Simulation summary

Compound & Symmetry & Method & Result \\
\hline
Sr2Pd6SiP & R-3m & r²SCAN & Sr-4d N(E$_{F}$) per eV per Sr atom 0.29; Pd-4d N(E$_{F}$) per eV per Pd atom 0.27; Si-3p N(E$_{F}$) per eV per Si atom 0.88; P-3p N(E$_{F}$) per eV per P atom 0.23 \\
Sn$_{3}$Au$_{4}$Sr$_{2}$Sb & #115 & r²SCAN & ΔH$_{f}$ -0.58 eV atom⁻¹ \\